First-principles data

- B2 BeNi: r2SCAN meta-GGA elastic constant (C11) 225 GPa, elastic constant (C12) 186 GPa, elastic constant (C44) 155 GPa
- PtRuFeV (#47): r2SCAN meta-GGA elastic constant (C11) 301 GPa, elastic constant (C12) 189 GPa, elastic constant (C13) 170 GPa, elastic constant (C22) 306 GPa, elastic constant (C23) 151 GPa, elastic constant (C33) 276 GPa
- Fe₄Sc₃P₄ (#71): r2SCAN meta-GGA elastic constant (C11) 226 GPa, elastic constant (C12) 110 GPa, elastic constant (C13) 92.3 GPa, elastic constant (C22) 120 GPa, elastic constant (C23) 35.4 GPa, elastic constant (C33) 272 GPa
- AgCaP (#62): r2SCAN meta-GGA elastic constant (C11) 125 GPa, elastic constant (C12) 39.7 GPa, elastic constant (C13) 40.5 GPa, elastic constant (C22) 141 GPa, elastic constant (C23) 52.7 GPa, elastic constant (C33) 127 GPa
- C₂₂H₂₀N₂O₈ (#2): r2SCAN+rVV10 elastic constant (C11) 24.5 GPa, elastic constant (C12) 15.7 GPa, elastic constant (C13) 12.6 GPa, elastic constant (C22) 28.1 GPa, elastic constant (C23) 16.0 GPa, elastic constant (C33) 45.8 GPa
- AgBiO2 (P21/m): r2SCAN+rVV10 elastic constant (C46) -1.3 GPa
- C22H24N2O6 (P-1): r2SCAN+rVV10 elastic constant (C11) 26.8 GPa, elastic constant (C12) 10.8 GPa, elastic constant (C13) 4.1 GPa, elastic constant (C22) 22.2 GPa, elastic constant (C23) 8.7 GPa, elastic constant (C33) 55.2 GPa
- Pt₂Mg (#12): r2SCAN meta-GGA elastic constant (C44) 100 GPa, elastic constant (C55) 63.7 GPa, elastic constant (C66) 91.0 GPa, elastic constant (C15) 25.4 GPa, elastic constant (C25) 6.4 GPa, elastic constant (C35) -23.8 GPa